First-principles data

1. Zr₃CuZn₂ [P4mm, tetragonal]: r2SCAN+D3(BJ)-ATM+SOC N(E) within ~0.2 eV of EF 0.620 states/eV per atom
2. AgMnO₂ [C2/m, monoclinic], biaxial ε∥ = +1%, (100) plane: DFT-LDA (remark: not the ground state) N(E) within ~0.2 eV of EF 0.257 states/eV per atom, ⟨vF⟩ 2.037 10⁵ m/s, spin polarization P close to the Fermi level 4.56 %, maximum spin magnetic moment on a single atom 3.536 μB
3. Si2CGe [Pmn21]: DFT-LDA N(E) within ~0.2 eV of EF 0.157 states/eV per atom
4. Ti₂TaCd [Fm-3m, cubic]: rev-vdW-DF2 N(E) within ~0.2 eV of EF 1.176 states/eV per atom, ⟨vF⟩ 2.569 10⁵ m/s
5. Ti₂NbCu [Fm-3m, cubic], lattice fixed to that of Ti₂NbPd: optB86b-vdW N(E) within ~0.2 eV of EF 0.981 states/eV per atom, ⟨vF⟩ 2.609 10⁵ m/s
6. TaMoVCrC2 [P4mm], -2% uniaxial strain along [110]: MS-PBEl N(E) within ~0.2 eV of EF 0.512 states/eV per atom, energy relative to the unstrained structure 9.105 meV per atom, longitudinal stress in uniaxial tension (+) or compression (−) -12.56 GPa
7. LaPd₄Zn [Cmmm, orthorhombic], ε_biax = -4.5% in the (100) plane, all other strains zero: AM05 N(E) within ~0.2 eV of EF 0.361 states/eV per atom
8. ordered Mo₀.₄W₀.₆C [Amm2, orthorhombic]: AM05 N(E) within ~0.2 eV of EF 0.184 states/eV per atom
9. RhPtAl₂ [Fm-3m, cubic]: mBEEF N(E) within ~0.2 eV of EF 0.619 states/eV per atom, ⟨vF⟩ 4.962 10⁵ m/s, E − E(I4/mmm) 31.68 meV per atom
10. VTe2 [P-3m1]: HSE06 hybrid DFT N(E) within ~0.2 eV of EF 0.407 states/eV per atom, spin polarization P close to the Fermi level 44.43 %, maximum spin magnetic moment on a single atom 1.918 μB
11. hexagonal VB₂: DFT-LDA N(E) within ~0.2 eV of EF 0.387 states/eV per atom, ⟨vF⟩ 5.103 10⁵ m/s
12. SrCa₂Zn [P4/mmm, tetragonal]: HSE06 hybrid DFT N(E) within ~0.2 eV of EF 0.694 states/eV per atom, ⟨vF⟩ 4.730 10⁵ m/s, Voigt–Reuss–Hill shear modulus 11.71 GPa, Hill Young's modulus EH 29.25 GPa, elastic modulus C11 38.26 GPa, elastic modulus C12 7.31 GPa